Simulation summary

Q: What does PET-OMAD-S+D3(BJ) (machine-learned potential) give for GaAl2Sb3 (P3m1) ((10-10) plane strained biaxially by +1.6%)?
A: The energy relative to the unstrained cell is 4.623 meV/atom and the mean in-plane stress, positive in tension is 1.622 GPa.

Task: estimate the Stillinger-Weber (force field) result for ordered Hg0.5Zn0.5S0.375Te0.625 (P3m1) (+3.6% [1-100] uniaxial strain, lateral dimensions fixed).
Answer: energy relative to the unstrained cell 8.474 meV/atom and uniaxial stress, positive in tension 2.696 GPa

Q: What does PET-OMat-S (machine-learned potential) give for Nb2WCrN4 (Amm2) (+2% biaxial strain in the (001) plane, other dimensions held)?
A: The energy relative to the unstrained cell is 18.43 meV/atom and the mean in-plane stress, positive in tension is 13.65 GPa.

Task: estimate the DFT (r2SCAN) result for Al (Fm-3m) (+2% biaxial strain in the (001) plane) (remark: doubtful).
Answer: energy relative to the unstrained cell 8.319 meV/atom

Task: estimate the revPBE result for Ta2O5 (Cmmm) (+1.5% biaxial strain in the (001) plane).
Answer: energy relative to the unstrained cell 10.19 meV/atom and mean in-plane stress, positive in tension 7.335 GPa

Task: estimate the GFN1-xTB (tight binding) result for wurtzite InN (P63mc) (-0.75% biaxial strain in the (10-10) plane).
Answer: energy relative to the unstrained cell 0.778 meV/atom and mean in-plane stress, positive in tension -0.975 GPa

Task: estimate the DFT-LDA result for Cd6Se5Te (R3) (+1% uniaxial strain parallel to [0001]).
Answer: energy relative to the unstrained cell 0.481 meV/atom and uniaxial stress, positive in tension 0.629 GPa

Q: What does PET-OMat-S (machine-learned potential) give for ordered Sc0.375In0.25Al0.375N (Cm) ((010) plane strained biaxially by +2.25%)?
A: The energy relative to the unstrained cell is 9.200 meV/atom and the mean in-plane stress, positive in tension is 5.533 GPa.